Calculated properties

## Ho2Ir5B4 (Fmmm)
r2SCAN+rVV10 results
enthalpy of formation: -0.82 eV per atom

## calcium-ferrite-type FeNaO4Sn
r2SCAN+U results
enthalpy of formation: -1.85 eV per atom

## orthorhombic Al2BaZn3 (Cmcm, orthorhombic)
r2SCAN+rVV10 results
enthalpy of formation: -0.25 eV per atom

## Sr(SeH)I (P63mc)
r2SCAN+rVV10 results
enthalpy of formation: -1.30 eV per atom

## triclinic Ca2Ge5Li2O13 (P-1, triclinic)
r²SCAN results
enthalpy of formation: -2.20 eV per atom

## I-Cu2S4W
r2SCAN+D4 results
enthalpy of formation: -0.53 eV per atom

## tetragonal BFe (I4_1/amd, tetragonal)
r²SCAN results
enthalpy of formation: -0.26 eV per atom
experiment: BFe (Pnma): formation enthalpy = -70 kJ/mol (approximate value)

## Ti3Se4 (C2/m)
r²SCAN results
enthalpy of formation: -1.36 eV per atom

## tetragonal Hg2Li (I4/mmm, tetragonal)
r²SCAN results
enthalpy of formation: -0.28 eV per atom
experiment: Hg2Li (phase not stated): formation enthalpy = -104.4 kJ/mol

## rhombohedral Ca2LaN2 (R-3m, rhombohedral)
GGA-PBEsol results
enthalpy of formation: -1.03 eV per atom

## orthorhombic HfN4Zr2 (Pnma, orthorhombic)
r²SCAN results
enthalpy of formation: -1.78 eV per atom

## tetragonal BaMg2Sn2 (P4/nmm, tetragonal)
r²SCAN results
enthalpy of formation: -0.57 eV per atom